DFT results

| formula | symmetry | method | remark | result |
|---|---|---|---|---|
| CrRbGe2Cl8 | P-3 | r²SCAN+U+rVV10 | - | calculated direct band gap 2.35 eV |
| BiCdSe2Br | Pnma | r²SCAN+rVV10 | - | calculated lowest direct energy gap with spin–orbit effects 1.35 eV |
| C10H9I3N2 | P-1 | r²SCAN+rVV10 | - | energy offset between the first and second valence bands 0.11 eV |
| BaZnBiSb | I4/mmm | r²SCAN+rVV10 | - | bulk modulus 41 GPa |
| ZnPd5Sb | P4/mmm | r²SCAN | - | unscreened free-carrier plasma energy ħω_p 5.14 eV; minimum Drude plasma frequency over polarization directions 4.74 eV; plasmonic quality factor −ε1/ε2 at 633 nm 0.31; percentage of solar radiation absorbed by an opaque slab 36 %; T_vis of a 10 nm film 20 %; hyperbolic bandwidth 0.00 eV |
| MnCeLi2S4 | Imma | r²SCAN | - | calculated band gap 0.28 eV |
| 2H-TaLiSe2 | - | r²SCAN | - | energy above the hull (EAH) 0.0 meV atom⁻¹; cohesive energy Ec 4.80 eV atom⁻¹; theoretical density 7.97 g/cm3; heat of formation with spin-orbit effects included -1.142 eV atom⁻¹ |
| PtY8Se4S3 | R-3m | r²SCAN | - | occupied S 3p band center relative to the Fermi level -5.43 eV |
| Co2Nb4C | Fd-3m | r²SCAN | metallic, and in good metals electrons carry most of the heat | K/G 2.16; speed of longitudinal sound waves 6.47 km s⁻¹; speed of sound (transverse waves) 3.47 km s⁻¹; average acoustic velocity 3.87 km s⁻¹; θ_Debye 476 K; minimum lattice thermal conductivity 1.3 W/m-K |
| NpTlLiI6 | P-31c | r²SCAN+U | - | per-atom electron population of the occupied I(5p) states 5.3; mean energy of the filled iodine 5p states measured from the valence band edge -1.43 eV |
| CuNa2O2 | Immm | r²SCAN+U | - | E_form -1.27 eV atom⁻¹ |
| Ni2CaSr3 | C2/m | r²SCAN+rVV10 | - | net magnetization 0.03 μB/atom |
| CuPt6Pd | P4/mmm | r²SCAN | - | absorptive part ε2 of the interband dielectric function averaged from 800 to 2500 nm 73 |
| Zn9Cu2Sc | I4_1/amd | r²SCAN | - | Sc-3d N(EF) per eV per Sc atom 0.95; Cu-3d N(EF) per eV per Cu atom 0.057; Zn-3d N(EF) per eV per Zn atom 0.005 |
| Sn2Ni2Sr2N | C2/m | r²SCAN | - | real dielectric function ε1(633 nm) -0.51; imaginary part of the dielectric constant at a wavelength of 633 nm 12 |
| RbFe2Te3 | Cmcm | HSE06 | - | calculated direct band gap 1.45 eV; calculated fundamental gap including spin–orbit effects 1.32 eV |
| CdInO5As | C2/c | HSE06 | - | calculated band gap 3.17 eV |
| Ti4AlSnN2 | P-6m2 | r²SCAN | - | Drude plasma energy ħΩ_p 3.97 eV; rms electron group velocity at EF 4.21 ×10⁵ m/s; product of electrical resistivity ρ and carrier mean free path λ 14.6 ×10⁻¹⁶ Ω m²; minimum unscreened plasma frequency 2.53 eV; ωp,max 4.52 eV; best-axis ρλ 12.1 ×10⁻¹⁶ Ω m² |
| Sr3Ca5Te8 | R-3m | r²SCAN+rVV10 | - | average volume of strontium atoms by Bader partitioning 20.1 Å^3; average volume of calcium atoms by Bader partitioning 15.0 Å^3; average volume of tellurium atoms by Bader partitioning 50.7 Å^3 |
| SrBrCl | P21/m | r²SCAN+rVV10 | - | effective electron mass in the b direction 0.37 m_e; electron effective mass at 16° from the c axis 0.38 m_e; effective mass of electrons at an angle of 16° to the normal of the (100) plane 0.39 m_e |
| GaNiTeO6 | P-31c | r²SCAN+U | - | C11 301 GPa; C12 133 GPa; C13 92.4 GPa; C33 194 GPa; C44 72.2 GPa; C15 -7.6 GPa |
| AlCuNaF6 | P-31c | r²SCAN shifted to the HSE06 gap | - | long-wavelength limit of the optical refractive index n∞ 1.38; high-frequency dielectric constant ε∞ 1.91; refractive index n (λ = 589 nm) 1.39; double refraction at long wavelengths 0.047; birefringence at 589 nm 0.050; Abbe value 94 |
| Li3YSe3 | R-3 | r²SCAN | - | energy above the hull (EAH) 24 meV atom⁻¹; cohesive energy Ec 4.06 eV atom⁻¹; theoretical density 3.72 g/cm3 |
| KCuCO3F | Pmc2_1 | r²SCAN+U | - | shortest C–O bond length 1.27 Å; shortest Cu–O bond length 1.92 Å; shortest Cu–F bond length 2.00 Å; shortest K–O bond length 2.70 Å |